r2SCAN ΔSCF on r2SCAN+rVV10 geometries predicts that a surface Ta atom (bonded to 10 Ta, and to 3 C and Ru of the adsorbate; 0.1 Å above the adsorbate-free surface's top heavy atom) beside reacted Ru(EtCp)2 (split into C14H17Ru (on Ta) and H (on Ta)) on Ta(110) (clean surface) (coverage 0.81 per nm²) (remark: its lab check passed, but had no case like this; other products may be lower) has a Ta 4f7/2 binding energy (referenced to the Fermi level, calibrated to one measured line) of 22.25 eV, a Ta 4f7/2 relative binding energy (substrate line set to zero) of 0.68 eV, a Ta 4f7/2 XPS shift due to initial-state effects, measured from the substrate's own peak of 0.70 eV and a final-state contribution to the Ta 4f7/2 core-level shift relative to the substrate peak of -0.02 eV.